Within HSE, Fe1 N1 V3 (space group Cmcm, orthorhombic) is found to have a density of states within about 0.4 eV of the Fermi energy of 0.600 states/eV per atom.
Within LDA, a neutral cobalt-on-titanium antisite defect in Co3 Sc1 Ti2 (space group P4/mmm, tetragonal) (24 atoms/cell) is found to have a density of states within about 0.4 eV of the Fermi energy of 1.160 states/eV per atom, a spin polarisation in the vicinity of the Fermi level of -11.76 %, a total spin moment per cell of 2.613 μ_B and a maximum atom-resolved spin moment of 1.313 μ_B.
Within r²SCAN, Ga6 Ir4 Y1 (space group I-42m, tetragonal) is found to have a density of states within about 0.4 eV of the Fermi energy of 0.509 states/eV per atom.
A neutral tantalum self-interstitial in C3 Nb1 Ta3 W2 (space group P3m1, trigonal) (36 atoms/cell) was studied in r²SCAN, where its density of states within about 0.4 eV of the Fermi energy equals 0.352 states/eV per atom.
Within GGA-PBEsol, Mo substituting for Fe (next to 3 Fe, 3 Ga and 6 Mn) in Mn5Fe5Ga2 (space group C2/m) (20% Mo) (remark: doubtful) is found to have a density of states within about 0.4 eV of the Fermi energy of 0.998 states/eV per atom, a spin polarisation in the vicinity of the Fermi level of 11.17 %, a total spin moment per cell of 6.31 μ_B and a maximum atom-resolved spin moment of 1.831 μ_B.
Ga1 Ir4 Sn1 U4 (space group P4/m, tetragonal) was studied in HISS, where its density of states within about 0.4 eV of the Fermi energy equals 0.474 states/eV per atom, its spin polarisation in the vicinity of the Fermi level equals 17.17 % and its maximum atom-resolved spin moment equals 1.873 μ_B.
Al3 Cu3 Pt4 (space group P1, triclinic) was studied in SOGGA11, where its density of states within about 0.4 eV of the Fermi energy equals 0.407 states/eV per atom.
Within HISS, a neutral magnesium-on-silver antisite defect (next to 6 Ag, 2 Al and 6 Mg) in Ag6 Al1 Mg5 (space group C2/m, monoclinic) (24 atoms/cell) is found to have a density of states within about 0.4 eV of the Fermi energy of 0.231 states/eV per atom.